DFT results

When the reaction Al(NH3)2* + 3 F* → Al vacancy + AlF3(NH3)2(g) at a top Al atom (originally bonded to 5 F) on α-AlF₃ (112̄0) surface (1.39 nm² slab cell) is calculated with RPBE//r²SCAN+rVV10 (remark: not checked against measurements; a state may be metastable), the energy change on desorption of the etch product is 2.42 eV.